Calculated properties

Within transition-state theory on ωB97M-V//r²SCAN+rVV10, the reaction [C5H13O2Si]* + Ru(EtCp)2 → EtCp* + [C5H13O2Si]Ru(EtCp)* (Ru(EtCp)2 = bis(ethylcyclopentadienyl)ruthenium) at a full inhibitor layer of trimethoxy(propyl)silane (bound by Si(nPr)(OMe)3 + H* → SiC5H13O2* + CH4O; 2.5 per nm²) on amorphous HfO₂ with 6.7 OH/nm² (1.19 nm² cell, gas at 10 Pa) (remark: not checked against measurements; from a constrained structure, not a true saddle; one patch of a glass that a learned potential made; the final products' energy is unknown; with estimated vibrations) is found to have a lg(r_net / s⁻¹) per site, competing pathways excluded, T = 150 °C of -49.1, a lg(r_net / s⁻¹) per site, competing pathways excluded, T = 250 °C of -40.1 and a lg(r_net / s⁻¹) per site, competing pathways excluded, T = 350 °C of -34.0.
Within r²SCAN-D4//ωB97X-D3(BJ), the gas-phase ion-pair formation e⁻ + MoF4Cl → MoF3Cl⁺ + F⁻ + e⁻ (remark: not checked against measurements) is found to have a thermodynamic threshold (T = 0 K) of 9.93 eV.
Within rev-vdW-DF2, the formation of surface-bound Mo(N(CH₃)₂)2 and N(CH₃)₂ fragments from adsorbed Mo(N(CH₃)₂)3 on the (110) face of Mo₃Si terminated by Si atoms (remark: this method missed its lab check) is found to have an energy barrier for the surface reaction from the adsorbed initial state of 0.42 eV.
solid Al(C2H6Se)Cl3 (C2H6Se has SMILES C[Se]C) (molecular crystal, space group Pbcm, 4 formula units per primitive cell) was studied in PBE0-D4//rev-vdW-DF2 (remark: the same calculation in rev-vdW-DF2 missed its lab check on differences between like compounds), where its sublimation energy at 0 K without ZPE equals 94.1 kJ/mol, its ΔH_subl at T = 298 K equals 88.5 kJ/mol and its D4 vdW part of the vibrationless sublimation energy equals 78.7 kJ/mol.
Within r2SCAN, an In atom (bonded to 5 O; 3.95 Å from the defect) at an O vacancy (charge +2; the missing O was bonded to 4 In; nearest metals In at 2.2 Å, In at 2.4 Å, In at 2.4 Å, In at 2.7 Å and In at 4.0 Å) in amorphous In2O3 (remark: such values missed their lab check, which had only other elements; a learned potential made the glass; the sign means little, as η is near 1) is found to have an indium-115 quadrupolar coupling C_Q of 134 MHz and an asymmetry parameter η of the electric field gradient tensor of 0.92.
the gas-phase dissociative electron attachment e⁻ + SiCl(OMe) → Si(OMe)⁻ + Cl was studied in CCSD(T)//ωB97X-D3(BJ) (remark: not checked against measurements), where its thermodynamic threshold (T = 0 K) equals 4.16 eV.
Gd,Ti-codoped m-ZrO₂ (P21/c), 12.5% Gd and 6.25% Ti per cation site, compensating V_O on 3.12% of O sites (stress-free, one quasi-random Zr26Gd4Ti2O62 cell) was studied in LDA, where its tr(ε^S)/3 (static, relative) equals 20.2, its minimum principal static dielectric constant (clamped, constant strain) equals 16.5, its second-largest principal static permittivity at constant strain equals 20.8 and its largest eigenvalue of the static dielectric tensor at fixed strain equals 23.2.
Within r2SCAN, RuAl (CsCl structure) Σ3 (112)[11̄0] STGB containing Ru substituted for Al (2.29 solute atoms per nm²) is found to have a minimum Ru-Ru internuclear distance of 2.52 angstrom, a shortest Ru-Al contact of 2.99 angstrom, a Bader charge q_B of the Ru impurity of -0.05 e and a normal expansion relative to the clean grain boundary of 0.05 angstrom.
Within r2SCAN, an In atom (bonded to 6 O; 3.78 Å from the defect) at interstitial H (charge +1; as a hydroxyl; nearest metals Ga at 2.4 Å, In at 2.6 Å, In at 2.7 Å, In at 2.8 Å and In at 3.1 Å) in amorphous In-Ga-Zn-O (In:Ga:Zn = 2:1:3) (remark: such values missed their lab check, which had only other elements; a learned potential made the glass) is found to have an indium-115 quadrupolar coupling C_Q of -222 MHz and an asymmetry parameter η of the electric field gradient tensor of 0.78.
Within harmonic transition-state theory on optB88-vdW//rev-vdW-DF2, HCHO* → CH₂* + O* on the Mo/N-terminated β-Mo₂N(001) surface (remark: the same calculation in rev-vdW-DF2 missed its lab check on barriers) is found to have a 200 °C forward rate constant, log10(k/s⁻¹) of 3.3, a 300 °C forward rate constant, log10(k/s⁻¹) of 5.0, a 400 °C forward rate constant, log10(k/s⁻¹) of 6.3, a log10 of the reverse rate constant in s⁻¹ at 300 °C, per site at unit coverages of -0.4 and a log10 of the reactive sticking probability at 300 °C of 0.0.
Within HSE06 ΔSCF on r²SCAN geometries, an O atom (of a hydroxyl; neighbours Zn at 1.93 Å (which has 4 O), In at 2.13 Å (6 O), In at 2.29 Å (5 O); H at 1.044 Å; 1.04 Å from the defect) at interstitial H (charge -1; as a hydroxyl; nearest metals Zn at 2.3 Å, Ga at 2.4 Å, Ga at 2.4 Å, In at 2.8 Å and In at 2.9 Å) in amorphous In-Ga-Zn-O (In:Ga:Zn = 2:2:1) (remark: a learned potential made the glass; it may ionize in a larger cell; metals trap two of the electrons, and in HSE06 such forms are almost never as stable as charge +1; without the cell's charged background, about 0.2 eV higher per unit of positive charge) is found to have a ΔE_B(O 1s) with respect to the pristine-film O average of 0.01 eV.
the surface reaction MoO₂(C₂H₄)I_ads → MoO₂I_ads + C₂H₄_ads over Mo(110) was studied in harmonic transition-state theory on r²SCAN+rVV10//rev-vdW-DF2 (remark: the same calculation in rev-vdW-DF2 missed its lab check on barriers), where its 200 °C forward rate constant, log10(k/s⁻¹) equals 5.6, its 300 °C forward rate constant, log10(k/s⁻¹) equals 6.9 and its 400 °C forward rate constant, log10(k/s⁻¹) equals 7.8.
Within B2GP-PLYP-D3(BJ)//ωB97X-D3(BJ), gaseous Cu(OAc) (name: (acetato)copper) (remark: not checked against measurements; the double hybrid and the other functionals disagree) is found to have a vertical ionization energy of 9.73 eV and an adiabatic ionisation potential (AIP) of 9.22 eV.
A C atom (in a molecule with no bond to the surface; bonded to 3 C and Ru; one of 3 alike) of intact adsorbed (2,4-dimethylpentadienyl)(ethylcyclopentadienyl)ruthenium on amorphous SiO₂ with 4.1 OH groups/nm² (coverage 0.69 per nm²) was studied in PBEsol ΔSCF on r²SCAN+rVV10 geometries (remark: not checked against measurements; one small patch, and a learned potential made the glass; the surface is metastable, as it has a lower form), where its core-level C 1s binding-energy shift (relative to C bonded to 3 C and Ru in gaseous Ru(EtCp)(dmpd), 1.43, 1.43, 1.50 and 2.15 Å from its heavy neighbours) equals 0.14 eV.
Within transition-state theory on optB88-vdW//r²SCAN+rVV10, the reaction Mo(CO)6 → Mo(CO)5* + CO at a full inhibitor layer of acetic acid (bound by AcOH + NH2* → C2H3O2* + NH3; 4.3 per nm²) on a-Si₃N₄ with an areal density of 4.3 per nm² for NH₂ and 4.3 per nm² for NH (1.16 nm² cell, gas at 10 Pa) (remark: not checked against measurements; its edge-sharing tetrahedra may be unusually reactive; one patch of a glass that a learned potential made; the slab has a lower form; with estimated vibrations) is found to have a lg(r_net / s⁻¹) per site, competing pathways excluded, T = 150 °C of -14.9, a lg(r_net / s⁻¹) per site, competing pathways excluded, T = 250 °C of -12.1 and a lg(r_net / s⁻¹) per site, competing pathways excluded, T = 350 °C of -10.2.
Within ωB97M-V without VV10//ωB97X-D3(BJ), gaseous TaO2Br (name: bromodioxotantalum) is found to have an electric dipole moment of 5.03 D.
the gas-phase dissociative ionization e⁻ + SbH2(NH2) → SbH2 + NH2⁺ + 2 e⁻ was studied in ωB97M-V//ωB97X-D3(BJ) (remark: not checked against measurements), where its thermodynamic threshold (T = 0 K) equals 13.64 eV.
Within scalar-relativistic MP2, an isolated pair of neutral Ti and Ni atoms (lowest electronic state found, relative to the separate atoms) (remark: not checked against measurements; far from CCSD(T), as second order isn't enough) is found to have an interaction energy at a separation of 1.2 Å of 16.03 eV, an interaction energy at a separation of 1.3 Å of 6.506 eV, an interaction energy at a separation of 1.4 Å of 1.081 eV, an interaction energy at a separation of 1.5 Å of -0.308 eV and an interaction energy at a separation of 1.6 Å of -3.140 eV.
A neutral osmium vacancy in OsAl [Pm3̄m] (removed Os referred to the pure element) was studied in RPBE on rescaled r²SCAN geometries (remark: not checked against measurements), where its defect formation enthalpy ΔH_f equals 1.3 eV.
An In atom (neighbours O at 2.12, 2.13, 2.18, 2.21, 2.29 and 2.39 Å; nearest metal Ga at 3.25 Å; 4.34 Å from the defect) at interstitial H (charge 0; as H on metal; nearest metals Ga at 2.1 Å, Ga at 2.5 Å, In at 2.5 Å, Ga at 2.6 Å and Ga at 3.1 Å) in amorphous In-Ga-O with In:Ga = 1:2 was studied in LAK on r²SCAN geometries (remark: a learned potential made the glass; the isotropic part lacks core polarization; this form is never the stable one in HSE06), where its ¹¹⁵In isotropic hyperfine coupling constant equals 29.3 MHz, its ¹¹⁵In hyperfine coupling tensor principal component (smallest in magnitude) equals 26.4 MHz, its principal ¹¹⁵In hyperfine coupling constant of intermediate magnitude equals 26.9 MHz and its A_max(¹¹⁵In) (hyperfine principal value of largest magnitude) equals 34.6 MHz.
Within RPBE//rev-vdW-DF2, TiCl4 adsorbed on N/Ti-terminated TiN(100) (remark: the same calculation in rev-vdW-DF2 missed its lab check) is found to have an adsorption energy E_ads (negative = bound) of -2.08 eV and a formation energy with Ti(s), HCl(g) and H₂(g) as reference states of -6.75 eV.
3-hexyne adsorbed on Ru(0001), with a quarter layer of O in hcp hollows (2×2) (coverage 0.99 per nm², intact) was studied in vdW-DF2, where its shortest bond from adsorbate C to surface Ru equals 2.12 angstrom.
An O atom (bonded to C; one of 4 alike) of intact adsorbed Cr(CO)6 on bare Si(100), with buckled dimers (p(2×2)) (coverage 0.85 per nm²) was studied in HSE06 ΔSCF on r²SCAN+rVV10 geometries (remark: not checked against measurements; less sure, as electrons probably drifted into a level that the hole pulls down), where its O 1s binding energy shift relative to O bonded to C in gas-phase Cr(CO)₆ equals -1.26 eV.
[SeO₄]²⁻(aq) (tetrahedral, singlet) was studied in ωB97M-V/SMD//B3LYP-D4 with no outer waters, where its HOMO energy equals -9.831 eV, its E_LUMO (possibly a diffuse state) equals 0.981 eV, its solvation free energy (continuum model) equals -962.5 kJ/mol and its μ (center-of-mass origin) equals 0.00 D.
Within rev-vdW-DF2//r²SCAN+rVV10, the reaction Mo(CO)6 → Mo(CO)5* + CO at a full inhibitor layer of (dimethylamino)dimethyl(octyl)silane (bound by SiMe2(nOct)(NMe2) + H* → SiC10H23* + C2H7N; 2.7 per nm²), less one molecule per cell, on amorphous Al₂O₃ with 7.2 OH/nm² (1.11 nm² cell) (remark: not checked against measurements; one patch of a glass that a learned potential made; the slab has a lower form) is found to have an E(adsorbed products) − E(separated reactants) of 0.77 eV.
A vacant Ga lattice site in indium gallium zinc oxide [R3m] (ordered model, charge -3, no free-carrier scattering, 1e20 defects/cm³) was studied in PBEsol (partly with r²SCAN force constants) + T-matrix and Boltzmann transport (remark: the same calculation in r2SCAN missed its lab check on dopants that give free carriers; the defect's scattering is probably a little low; the real, disordered material conducts heat much less well; a lower structure may have been missed; this charge state may not be the stable one), where its average rate of phonon scattering by defects at 0.5 THz equals 0.13 ns⁻¹, its average rate of phonon scattering by defects at 1 THz equals 2.1 ns⁻¹, its average rate of phonon scattering by defects at 1.5 THz equals 13 ns⁻¹, its average rate of phonon scattering by defects at 2 THz equals 100 ns⁻¹, its average rate of phonon scattering by defects at 3 THz equals 70 ns⁻¹ and its average rate of phonon scattering by defects at 4 THz equals 97 ns⁻¹.
An In atom (neighbours O at 2.12, 2.12, 2.20 and 2.20 Å; H at 1.84 Å; nearest metal Ga at 3.19 Å; 1.84 Å from the defect) at an O vacancy holding two H (charge +2; as one H on metal and a hydroxyl; the missing O was bonded to 2 In, 1 Ga and 1 Zn; nearest metals In at 2.0 Å, In at 2.2 Å, Ga at 2.2 Å, Zn at 2.9 Å and Ga at 3.4 Å) in amorphous In-Ga-Zn oxide (In:Ga:Zn = 3:1:2) was studied in HSE06 ΔSCF on r²SCAN geometries (remark: not checked against measurements; a learned potential made the glass; without the cell's charged background, about 0.2 eV higher per unit of positive charge), where its ΔE_B(In 3d) with respect to the pristine-film In average equals 0.52 eV.
the Nb–Ba pair (neutral atoms, isolated) (lowest electronic state found, relative to the separate atoms) was studied in scalar-relativistic r²SCAN (remark: not checked against measurements), where its interaction energy at a separation of 0.8 Å equals 643.1 eV, its interaction energy at a separation of 0.9 Å equals 410.9 eV, its interaction energy at a separation of 1 Å equals 271.0 eV, its interaction energy at a separation of 1.1 Å equals 180.5 eV, its interaction energy at a separation of 1.2 Å equals 120.7 eV and its interaction energy at a separation of 1.3 Å equals 80.88 eV.
Be/O co-substituted zinc-blende Al₀.₆₇Sc₀.₃₃N with cation-site Be and anion-site O fractions of 4.17% and 4.17% respectively (stress-free, one quasi-random Al30Sc16Be2N46O2 cell) was studied in PBEsol (remark: not checked against measurements), where its a-axis lattice constant equals 4.520 angstrom.
surface decomposition of MoBr₄* to MoBr₃* + Br* on the Si termination of tetragonal-phase MoSi₂(112) was studied in r²SCAN+rVV10//rev-vdW-DF2 (remark: the same calculation in rev-vdW-DF2 missed its lab check; it probably has a faster way to split), where its energy barrier for the surface reaction from the adsorbed initial state equals 0.04 eV and its transition-state energy referenced to the vapour-phase reactant equals -2.98 eV.
Pca2_1 ZrO₂:Si with 6.25% Si on the cation sublattice and 1.56% uncompensated O vacancies on the O sublattice (stress-free, one quasi-random Zr30Si2O63 cell, uniform polarization reversal through the tetragonal structure) was studied in r2SCAN (remark: not checked against measurements), where its barrier height for polarization switching equals 20.0 meV per formula unit, its ΔE between final and initial polarization states, E_final − E_initial, with dopants kept on their original sites equals 19.1 meV per formula unit and its c-axis spontaneous polarization, half the polarization change on switching equals 40.2 μC/cm2.
Within ωB97M-V/SMD//B3LYP-D4 with no outer waters, the [ZrF₂(H₂O)₆]²⁺ complex in water (dodecahedral, singlet) is found to have a HOMO energy of -12.771 eV, an E_LUMO (possibly a diffuse state) of 0.321 eV, a solvation free energy (continuum model) of -1027.3 kJ/mol and a μ (center-of-mass origin) of 18.54 D.